When Mg5Hg4Sb [P4/mmm, tetragonal] is calculated with r2SCAN+rVV10, the formation energy per atom is -0.21 eV/atom.
We ran r2SCAN+rVV10 on Zn3PoBr4 [Cm, monoclinic] and found that its formation energy per atom is -0.77 eV/atom.
We ran r2SCAN+rVV10 on K4CdAs2 [R-3m, rhombohedral] and found that its formation energy per atom is -0.53 eV/atom.
We ran vdW-DF3-opt2 on NbSCl [Pmmn, orthorhombic] and found that its formation energy per atom is -1.33 eV/atom.
When YAgHg [P-6m2, hexagonal] is calculated with r2SCAN+rVV10, the formation energy per atom is -0.43 eV/atom.
We ran r2SCAN+rVV10 on RbIn4Br5 [R-3m, rhombohedral] and found that its formation energy per atom is -0.92 eV/atom.
In experiments on SnSe (Pnma), the formation enthalpy is -94.1 kJ/mol (298 K). When SnSe [Ama2, orthorhombic] is calculated with r2SCAN+rVV10, the formation energy per atom is -0.46 eV/atom.
When NaScCl4 [P2/m] is calculated with HSE06+D3, the formation energy per atom is -2.29 eV/atom.
We ran r2SCAN+rVV10 on CsLi(N3)2 [P21/m] and found that its formation energy per atom is -0.22 eV/atom.
We ran DFT (r2SCAN) on LaRh5Pd2Ga9 [I4mm, tetragonal] and found that its formation energy per atom is -0.71 eV/atom.
When LiPtH2 [P4/mmm, tetragonal] is calculated with DFT (r2SCAN), the formation energy per atom is -0.43 eV/atom.
When NaDyPbSn [P4mm, tetragonal] is calculated with DFT (r2SCAN), the formation energy per atom is -0.46 eV/atom.
We ran DFT (PBE) on MnP-type MoAs and found that its formation energy per atom is -0.23 eV/atom.
We ran DFT (r2SCAN) on Sc2Au2Sn [P4/mbm, tetragonal] and found that its formation energy per atom is -0.81 eV/atom.
Experiment gives LaSb (Fm-3m) a formation enthalpy of -70.8 kcal/mol (NaCl type). When NaCl-type LaSb is calculated with DFT (r2SCAN), the formation energy per atom is -1.53 eV/atom.
When LaAc2In [P4/mmm, tetragonal] is calculated with r2SCAN+rVV10, the formation energy per atom is -0.30 eV/atom.
We ran r2SCAN+rVV10 on Cs2LiRhCl6 [P-3m1, trigonal] and found that its formation energy per atom is -1.82 eV/atom.
We ran DFT (r2SCAN) on NbZn2Ge [I4/mmm, tetragonal] and found that its formation energy per atom is -0.15 eV/atom.
We ran DFT (r2SCAN) on Cu6GeWS8 [F-43m] and found that its formation energy per atom is -0.48 eV/atom.
When RbYO2 [P63/mmc, hexagonal] is calculated with DFT (r2SCAN), the formation energy per atom is -2.96 eV/atom.
We ran DFT (r2SCAN) on Ba2ZnS3 [Pnma, orthorhombic] and found that its formation energy per atom is -1.96 eV/atom.
We ran DFT (r2SCAN) on ZrAl2Si [I4/mmm] and found that its formation energy per atom is -0.47 eV/atom.
We ran DFT (r2SCAN) on Sn2Sb12P7 [P-3, trigonal] and found that its formation energy per atom is 0.11 eV/atom.
When K2PbMgI6 [P312, trigonal] is calculated with r2SCAN+rVV10, the formation energy per atom is -1.22 eV/atom.
We ran r2SCAN+rVV10 on WOSCl6 [C2, monoclinic] and found that its formation energy per atom is -1.03 eV/atom.
We ran DFT (r2SCAN) on LiRh2Sb [P63/mmc] and found that its formation energy per atom is -0.33 eV/atom.
When YScS2 [R-3m, rhombohedral] is calculated with DFT (r2SCAN), the formation energy per atom is -2.18 eV/atom.
We ran hybrid DFT (HSE06) on PO2 [R3, rhombohedral] (spin polarisation off) and found that its formation energy per atom is -1.86 eV/atom.
When ScTi2AlC [P4/mbm, tetragonal] is calculated with r2SCAN+rVV10, the formation energy per atom is -0.65 eV/atom.
When LiMgRh3Cd [P-6] is calculated with DFT (PBE), the formation energy per atom is -0.19 eV/atom.
When Sc2CN [R-3m] is calculated with DFT (r2SCAN), the formation energy per atom is -1.19 eV/atom.
We ran r2SCAN+rVV10 on Rb2AgAs [Cmcm, orthorhombic] and found that its formation energy per atom is -0.46 eV/atom.